DFT results

Within r²SCAN, Ti5Al2C3 MAX phase is found to have a ratio of the second-greatest to the greatest of the three principal plasma energies of 1, a share of sunlight that a flat surface absorbs of 49 %, a transmittance of daylight through a film 10 nm thick of 27 %, a plasmonic quality −ε1/ε2 at 633 nm of 0.00, a reflectance at 633 nm of 46 % and a contrast of the reflectance between polarisations at 633 nm of 12 points. Within r²SCAN, D8m pentamolybdenum trisilicide is found to have a ratio of the second-greatest to the greatest of the three principal plasma energies of 1, a share of sunlight that a flat surface absorbs of 38 %, a transmittance of daylight through a film 10 nm thick of 19 %, a plasmonic quality −ε1/ε2 at 250 nm of 0.0384, a reflectance at 250 nm of 46 % and a contrast of the reflectance between polarisations at 250 nm of 7 points.